With r2SCAN+SOC, we obtain for Mg4CdTe5 (P3m1) an intrinsic charge-carrier density (ni, 900 K) of 1.2e+14 per cm³.

With r2SCAN+SOC, we obtain for sulvanite-type copper niobium sulfide an intrinsic charge-carrier density (ni, 900 K) of 5.2e+15 per cm³.

Calculations on AgIn5Te8 (P-42m) with r2SCAN+SOC (remark: The undoped crystal's own electrons and holes change the coefficient by 10 μV/K or more up to 10¹⁸ per cm³ at 600 K and up to 10¹⁹ at 900 K, and the second set's often at heavier doping and lower temperature too. Those values, of which some even have their sign reversed, hang on the gap, and on giving electrons and holes the same relaxation time. r2SCAN usually makes a gap too narrow. HSE06 gives these bands a gap of 0.90 eV) yield an intrinsic charge-carrier density (ni, 300 K) of 3.2e+13 per cm³, an intrinsic charge-carrier density (ni, 600 K) of 5.8e+16 per cm³ and an intrinsic charge-carrier density (ni, 900 K) of 1.2e+18 per cm³.

Calculations on InSnTe (R3̄m) with r2SCAN+SOC (remark: The undoped crystal's own electrons and holes change the coefficient by 10 μV/K or more up to 10¹⁸ per cm³ at 300 K, up to 10¹⁹ at 600 K and up to 10¹⁹ at 900 K, and the second set's often at heavier doping and lower temperature too. Those values, of which some even have their sign reversed, hang on the gap, and on giving electrons and holes the same relaxation time. r2SCAN usually makes a gap too narrow. HSE06 gives these bands a gap of 0.20 eV) yield an intrinsic charge-carrier density (ni, 300 K) of 2.9e+17 per cm³, an intrinsic charge-carrier density (ni, 600 K) of 2e+18 per cm³ and an intrinsic charge-carrier density (ni, 900 K) of 7.4e+18 per cm³.

Calculations on HfAs2 (Pnma) with r2SCAN+SOC (remark: The undoped crystal's own electrons and holes change the coefficient by 10 μV/K or more up to 10²⁰ per cm³ at 300 K, up to 10²⁰ at 600 K and up to 10²¹ at 900 K, and the second set's often at heavier doping and lower temperature too. Those values, of which some even have their sign reversed, hang on the overlap, and on giving electrons and holes the same relaxation time. r2SCAN can close a real gap) yield an intrinsic charge-carrier density (ni, 300 K) of 2.5e+20 per cm³, an intrinsic charge-carrier density (ni, 600 K) of 3e+20 per cm³ and an intrinsic charge-carrier density (ni, 900 K) of 3.7e+20 per cm³.

With r2SCAN+SOC, we obtain for MoNiP₈ (P3̄1c) (remark: The undoped crystal's own electrons and holes change the coefficient by 10 μV/K or more up to 10²¹ per cm³ at 300 K, up to 10²¹ at 600 K and up to 10²¹ at 900 K, and the second set's often at heavier doping and lower temperature too. Those values hang on the overlap, and on giving electrons and holes the same relaxation time. r2SCAN can close a real gap. HSE06 gives these bands no gap) an intrinsic charge-carrier density (ni, 300 K) of 2.5e+20 per cm³, an intrinsic charge-carrier density (ni, 600 K) of 4e+20 per cm³ and an intrinsic charge-carrier density (ni, 900 K) of 6.2e+20 per cm³.

With HSE06+SOC, we obtain for HgZn₂Te₃ (Cc) an intrinsic charge-carrier density (ni, 600 K) of 1.4e+14 per cm³ and an intrinsic charge-carrier density (ni, 900 K) of 1.1e+16 per cm³.

Calculations on gamma′-gallium(II) selenide with r2SCAN+SOC yield an intrinsic charge-carrier density (ni, 900 K) of 1.1e+16 per cm³.